First-principles data

1. MnNi6BeTe (Amm2): r2SCAN+rVV10 energy of formation -0.18 eV/atom
2. U2GeO2 (P-3m1): DFT-r2SCAN energy of formation -2.33 eV/atom
3. KNb(BO3)2 (R-3m): DFT-r2SCAN energy of formation -2.68 eV/atom
4. HgGa2Te4 (C2/m): r2SCAN+rVV10 energy of formation -0.30 eV/atom
5. AgCrSi2O6 (C2/c): DFT-r2SCAN energy of formation -2.41 eV/atom
6. HoTiO3Cl (C2/m): r2SCAN+rVV10 energy of formation -3.49 eV/atom
7. Os2Be (I4/mmm): DFT-PBE energy of formation -0.11 eV/atom
8. Sr4As2O (I4/mmm): r2SCAN+rVV10 energy of formation -1.88 eV/atom
9. Cs5AgAs2 (R-3m): r2SCAN+rVV10 energy of formation -0.49 eV/atom
10. MnPtAu2 (I4/mmm): DFT-PBE energy of formation -0.13 eV/atom
11. Li3PaSe4 (P2/c): r2SCAN+rVV10 energy of formation -1.51 eV/atom
12. KPdO (Cmme): vdW-DF3-opt2 energy of formation -0.78 eV/atom
13. MnCr2S4 (P63mc): DFT-r2SCAN energy of formation -1.08 eV/atom
14. Be(OCN)2 (P-4m2): r2SCAN+rVV10 energy of formation -0.85 eV/atom
15. Ag2PdCl4 (Cmce): r2SCAN+rVV10 energy of formation -0.68 eV/atom
16. La2MnO4 (I4/mmm): r2SCAN+rVV10 energy of formation -3.15 eV/atom
17. ordered EuSb0.5As0.5 (R-3m): DFT-r2SCAN energy of formation -1.20 eV/atom
18. low-temperature Li3AsO4: DFT-HSE06 energy of formation -2.00 eV/atom; vs lab value: formation enthalpy -1702.4 kJ/mol (298 K)
19. NaMgAlO3 (C2/m): DFT-HSE06 energy of formation -2.62 eV/atom
20. Al2O3 (Cmc21): r2SCAN+D4 energy of formation -3.23 eV/atom; vs lab value: Al2O3 (rhombohedral, R-3c): formation enthalpy -1675.7 kJ/mol (298 K)
21. CoB4 (Pnnm): DFT-r2SCAN energy of formation -0.03 eV/atom
22. MnHfO3 (R-3): r2SCAN+U energy of formation -3.10 eV/atom
23. Na6Bi2Cl (P63/mcm), no spin: DFT-r2SCAN energy of formation -0.64 eV/atom
24. Pd7Al (Fm-3m): DFT-PBE energy of formation -0.32 eV/atom
25. LaBiS3 (Pnma): HSE06+D3 energy of formation -1.43 eV/atom
26. Mg2ZnNi3O6 (P2/m): DFT-r2SCAN energy of formation -1.84 eV/atom
27. HfFe4Si3 (R-3m): DFT-PBE energy of formation -0.48 eV/atom
28. Ru2ZrSb (I4/mmm): DFT-r2SCAN energy of formation -0.49 eV/atom
29. CoPt2Be (P4/mmm): DFT-PBE energy of formation -0.41 eV/atom
30. La2ScAlO6 (C2/m): DFT-r2SCAN energy of formation -3.71 eV/atom
31. SrPbF4 (P4/mmm): r2SCAN+rVV10 energy of formation -3.43 eV/atom
32. Mn2CoGe2 (Amm2): DFT-r2SCAN energy of formation -0.15 eV/atom